Simulation summary

r2SCAN run on Heusler Ni2NbSn (110) surface, Ni2NbSn-terminated, with Ni2NbSn beneath finished: surface energy per unit area = 1.45 J m⁻²
r2SCAN run on La4CuO7 (20-1) surface (C2/m), O-terminated, with La beneath finished: surface energy per unit area = 0.74 J m⁻²
r²SCAN+rVV10 run on NaInI4 (sodium tetraiodoindate) (P2_1/c), (010)-oriented surface, terminated by 2 I (out of 3 I), with I, In, I (out of 3 I) and 2 Na beneath finished: surface energy per unit area = 0.13 J m⁻²
r2SCAN run on Sr4AlTaO8 (101) surface (Cmmm), Sr4AlTaO8-terminated, with Sr4AlTaO8 beneath finished: surface energy per unit area = 1.25 J m⁻²
r2SCAN run on BaAuGa (110) surface (P2_13), Ba-terminated, with BaAuGa beneath finished: surface energy per unit area = 0.73 J m⁻²
r2SCAN run on Cr3GeC (010) surface (Cmcm), Ge-terminated, with 2 Cr beneath finished: surface energy per unit area = 1.94 J m⁻²
r2SCAN run on YPd2Ga3 (P6/mmm), (10-11) surface, ending in half a plane of Ga over Pd finished: surface energy per unit area = 1.46 J m⁻²
r2SCAN run on Rh5Ga2As (100) surface (Pbam), Rh-terminated, with Rh and Ga beneath finished: surface energy per unit area = 1.79 J m⁻²
r2SCAN run on Sr2Hf3O8 (31-1) surface (C2/m), terminated by 2 O, with Hf beneath finished: surface energy per unit area = 0.90 J m⁻²
r2SCAN run on ZnMnScS4 (011) surface (Imma), terminated by a half-occupied layer of Mn, with Zn beneath finished: surface energy per unit area = 0.57 J m⁻²
r2SCAN run on stannite copper cadmium tin selenide (101) surface, terminated by a half-occupied layer of Cd, with Se beneath finished: surface energy per unit area = 0.51 J m⁻²
r²SCAN+rVV10 run on C16H10N4O8Zn2 (10-1) surface (P2_1/c), terminated by 2 O (out of H2O4), with a half-occupied layer of C, H2O2 (out of H2O4) and CN beneath finished: surface energy per unit area = 0.31 J m⁻²
r2SCAN run on Heusler YCu2In (Fm-3m), (110) surface, ending in YCu2In over YCu2In finished: surface energy per unit area = 1.33 J m⁻²
r2SCAN run on SrYPd4In2 (0001) surface (P-6m2), terminated by a half-occupied layer of Sr, with Pd beneath finished: surface energy per unit area = 0.88 J m⁻²
r2SCAN run on ErP (erbium phosphide) (Fm-3m), (100)-oriented surface, ErP-terminated, with ErP beneath finished: surface energy per unit area = 0.86 J m⁻²
r2SCAN run on ZrGa2 (010) surface (Cmmm), Ga-terminated, with Zr beneath finished: surface energy per unit area = 1.25 J m⁻²
r2SCAN run on LiIO3 (Pna21), (110) surface, ending in O over I and O finished: surface energy per unit area = 0.47 J m⁻²
r²SCAN+U run on NiMoO4 (Cmcm), (010) surface, ending in 2 O over Mo finished: surface energy per unit area = 0.79 J m⁻²
r2SCAN run on V6CoGa (110) surface (Pm-3), terminated by a half-occupied layer of V, with 2 V and CoGa beneath finished: surface energy per unit area = 2.98 J m⁻²
r2SCAN run on UCu2Si2 (101) surface (I4/mmm), terminated by a half-occupied layer of U, with Cu beneath finished: surface energy per unit area = 1.76 J m⁻²
r²SCAN+rVV10 run on In3AsSe2S (Pmn21), (010) surface, ending in In over Se finished: surface energy per unit area = 0.63 J m⁻²
r2SCAN run on Ti3Si (P42/n), (001) surface, ending in Si (out of TiSi) over Ti (out of TiSi) and Ti finished: surface energy per unit area = 2.17 J m⁻²
r²SCAN+rVV10 run on BaTeSe3 (100) surface (Pnma), Te-terminated, with 3 Se beneath finished: surface energy per unit area = 0.37 J m⁻²
r²SCAN+rVV10 run on CsSCN (cesium thiocyanate) (Pnma), (010)-oriented surface, CsSCN-terminated, with CsSCN beneath finished: surface energy per unit area = 0.20 J m⁻²